DFT results

Calculations on gaseous Si2 (name: disilicon) with CCSD(T)//ωB97X-D3(BJ) (remark: not checked against measurements) yield a vertical ionization energy of 7.87 eV, an electron affinity at the fixed neutral geometry of 2.14 eV and a vertical photodetachment energy of the anion of 2.21 eV.

Calculations on gaseous Co(CO)2 (name: dicarbonylcobalt) with PBE0-D3(BJ)//ωB97X-D3(BJ) yield a vertical ionization energy of 7.03 eV and an adiabatic IE of 6.86 eV.

With ωB97M-V//ωB97X-D3(BJ), we obtain for gaseous Fe(C2Me2)(CO)3 (name: (2-butyne)tricarbonyliron) (remark: not checked against measurements; the double hybrid and the other functionals disagree) a vertical ionization energy of 7.97 eV, an electron affinity at the fixed neutral geometry of 1.02 eV, an EA (adiabatic) of 1.37 eV and a vertical photodetachment energy of the anion of 1.67 eV.

With ωB97M-V//ωB97X-D3(BJ), we obtain for gaseous CoF2(NH2) (name: amidodifluorocobalt) (remark: not checked against measurements) a vertical ionization energy of 10.49 eV and an electron affinity at the fixed neutral geometry of 2.50 eV.